compound & symmetry & system & functional & remark & result \\
\hline
SiH$_{4}$ on Mo(110) at an initial Cp coverage of 2.3 nm⁻² & - & surface cell area 1.75 nm² & rev-vdW-DF2 & an adsorbed state may be short-lived; it may split as it lands & d$_{min}$(Si–Mo), adsorbate Si to surface Mo 2.50 Å; d$_{min}$(H–Mo), adsorbate H to surface Mo 1.83 Å; longest silicon-hydrogen bond length in the adsorbate 1.78 Å \\
amorphous In-Ga-Zn oxide (In:Ga:Zn = 3:1:1) & - & In atom (bonded to 5 O; 3.88 Å from the defect) at interstitial H (charge -1; as a hydroxyl; nearest metals Ga at 2.4 Å, In at 2.5 Å, In at 2.6 Å, Ga at 2.9 Å and In at 3.1 Å) & LAK on r2SCAN geometries & such values missed their lab check, which had only other elements; a learned potential made the glass; it may ionize in a larger cell; metals trap two of the electrons, and in HSE06 such forms are almost never as stable as charge +1; includes a lasting rearrangement of the glass & ¹¹⁵In quadrupolar coupling constant C_Q 124 MHz \\
Ru(0001)-p(2×2)-O (θ = 1/4, hcp sites) & - & reacted dicobalt hexacarbonyl tert-butylacetylene (split into C12H9Co2O6 (on O and Ru) and H (on Ru)), at a coverage of 0.57/nm² & r2SCAN on r2SCAN+rVV10 geometries & other products may be lower & work function after adsorption 5.28 eV \\
CH$_{4}$/Ir(100) & - & - & rev-vdW-DF2 & this method missed its lab check & chemisorption or physisorption energy (negative if bound) -0.14 eV \\
P42/nmc-phase HfO$_{2}$ whose cation sites are 6.25% Tb and whose O sites are 1.56% vacant, the vacancies compensating the dopant & - & cell and ions relaxed to zero stress, single Hf$_{30}$Tb$_{2}$O$_{63}$ SQS cell & PBEsol & the same calculation in r2SCAN+rVV10 missed its lab check & ΔE vs. Pca2_1 36.7 meV per formula unit \\
interstitial Si beneath the N-terminated (10$\bar{1}$1) surface of ε-TaN & - & most stable subsurface site at depths of 2.15 to 4.3 Å, 1.2 Si per nm² & rev-vdW-DF2 & a host atom moved far off its site; metastable, as a structure with a displaced host atom lies over 1 eV lower & Si height above the topmost atoms of the clean surface -4.19 Å; Si–N nearest-neighbour distance 1.72 Å; Si–Ta nearest-neighbour distance 2.31 Å; atoms-in-molecules (AIM) charge of silicon 0.48 e \\
antipolar Pbca phase of HfO$_{2}$ with Y and Mo substituted on 6.25% and 3.12% of the cation sites, respectively & - & cell and ions relaxed to zero stress, single Hf$_{29}$Y$_{2}$MoO$_{64}$ SQS cell & LDA & not checked against measurements & pseudocubic lattice parameter, shortest axis 4.963 Å; median of the three pseudocubic lattice parameters 5.014 Å; longest edge of the pseudocubic cell 5.185 Å \\
m-ZrO$_{2}$ & - & Pd replacing Zr, charge -3, spin 1/2, about C1 symmetry, nucleus: O with 2 Zr at 1.95 to 2.06 Å and 1 Pd at 2.09 Å, 2.09 Å from the atom with the most spin & DD-PBE0 on HSE06 geometries & - & isotropic ¹⁷O HFCC -45.7 MHz; anisotropic ¹⁷O hyperfine coupling constant b (A∥ = a + 2b) -6.22 MHz; nuclear quadrupole coupling constant of ¹⁷O -1.74 MHz; net spin within the atom's Voronoi cell 0.041 electrons \\
substitutional fluorine impurity (F_O) in amorphous InGaZnO$_{4}$ & - & where the host O had one 1.83 Å bond to Ga and two bonds to Zn of 1.93 and 1.96 Å & HSE06 & a learned potential made the glass; not checked against measurements; one site in one model; includes a lasting rearrangement of the glass & Fermi level, counted upwards from the conduction band minimum, at which the ion takes two electrons and parts into a neutral O vacancy and a distant ion (charge +1) 0.76 eV \\
reaction HfH(NH2)(Cp)* → HfH(Cp)* + NH2* on Hf/N-terminated HfN(100) & - & - & harmonic transition-state theory on RPBE//rev-vdW-DF2 & - & decadic logarithm of the forward rate coefficient in s⁻¹ at 200 °C -0.8; decadic logarithm of the forward rate coefficient in s⁻¹ at 300 °C 1.6; decadic logarithm of the forward rate coefficient in s⁻¹ at 400 °C 3.2; common logarithm of the rate constant of the back reaction in s⁻¹ per site, at 300 °C and unit coverages 9.9 \\
siloxane-terminated α-quartz SiO$_{2}$(0001) & - & band of the antisymmetric C-H stretch of CH3 bonded to N (the higher in wavenumber of 2 such; one mode per cell) at the reacting site after the step SiMe3(NMe2) → SiMe3* + NMe2*, cell area 1.4 nm² & PBEsol & not checked against measurements; the product may have lower forms & IR intensity per cell with the field normal to the surface 0.4 km/mol \\
α-Al$_{2}$O$_{3}$ & R$\bar{3}$c & Na replacing Al, charge 0, spin 1, about C1 symmetry, nucleus: Al with 6 O at 1.81 to 2.02 Å, 1.88 Å from the atom with the most spin, mean of 2 alike & DD-PBE0 on HSE06 geometries & - & ²⁷Al quadrupolar coupling constant -4.84 MHz; net spin within the atom's Voronoi cell -0.009 electrons \\
amorphous In$_{2}$O$_{3}$ (a-In$_{2}$O$_{3}$) & - & In atom (bonded to 5 O; 3.35 Å from the defect) at interstitial H (charge -1; as H on metal; nearest metals In at 1.9 Å, In at 2.1 Å, In at 2.9 Å, In at 3.3 Å and In at 3.4 Å) & r2SCAN & not checked against measurements; a learned potential made the glass; usually not the lowest form at this charge; without the cell's charged background, about 0.2 eV higher per unit of positive charge; with the core hole its sign may differ & In 1s binding energy shift in the initial-state approximation, relative to the In mean in the pristine film -0.35 eV; change in the atom's initial-state In 1s binding energy on introducing the defect 0.07 eV \\
In-Ga-Zn oxide (amorphous, 1:4:1 metal atomic ratio) & - & H atom (neighbours Zn at 1.67 Å (which has 3 O), Zn at 1.71 Å (3 O); nearest O at 2.62 and 2.64 Å) at an O vacancy holding two H (charge +2; as one H on metal and a hydroxyl; the missing O was bonded to 1 In, 1 Ga and 2 Zn; nearest metals Zn at 1.9 Å, Zn at 2.0 Å, Ga at 2.2 Å, In at 2.4 Å and Ga at 3.5 Å) & HSE06 on r2SCAN geometries & such values missed their lab check, which had only other elements; a learned potential made the glass; the structure isn't a minimum in HSE06 & C_Q(²H) -0.043 MHz; asymmetry η$_{Q}$ of the quadrupole coupling tensor 0.64 \\
one Ge interstitial in carbon-doped oxide (SiCOH) with a methyl-to-Si ratio of 1/3 & - & charge +1 e, most stable site in each amorphous cell, cell-averaged & r2SCAN & the glass is a bond-switching model & electrons lost by Ge according to Bader charge analysis 0.78 e; total magnetisation 1 μB \\
C & Fd-3m & N on C's site next to O on C's site, charge 0, spin 1/2, about Cs symmetry, nucleus: O with 2 C at 1.39 Å, part of the defect, 2.01 Å from the atom with the most spin & r2SCAN on HSE06 geometries & - & nuclear quadrupole coupling constant of ¹⁷O -12.8 MHz; net spin within the atom's Voronoi cell 0.098 electrons \\